wurtzite-structured Ga0.67Sc0.33N(0001) thin film with boron-terminated TiB2(0001) top and bottom electrodes shorted together, 8 cation planes thick, ordered alloy with zigzag chains of the rarer cation, AlB2-type TiB2 strained to fit the film, single domain, at the interface that the polarization points toward | r²SCAN+rVV10 (remark: not checked against measurements; the electrode is strained by up to 5.3%; an electrode reconstructed; an interface reacted) | N_contacts/A for Ga(film)–B(electrode): 7.0 per nm² | smallest interatomic separation between film-side Ga and electrode-side B: 2.27 Å | mean separation of film Ga and electrode B atoms in contact across the interface: 2.27 Å | N_contacts/A for Sc(film)–B(electrode): 21.1 per nm² | smallest interatomic separation between film-side Sc and electrode-side B: 2.64 Å | mean separation of film Sc and electrode B atoms in contact across the interface: 2.65 Å